DFT results

rev-vdW-DF2 run on Ir(CH3)(CO)3 adsorbed on Al/Ir-terminated IrAl(110) (remark: some starts fell apart, so it may be short-lived) finished: shortest bond from adsorbate Ir to surface Al = 2.43 Å, shortest bond from adsorbate Ir to surface Ir = 2.83 Å, shortest bond from adsorbate C to surface Ir = 1.90 Å, longest Ir-C bond length within the adsorbate = 2.35 Å, longest C-O bond length within the adsorbate = 1.18 Å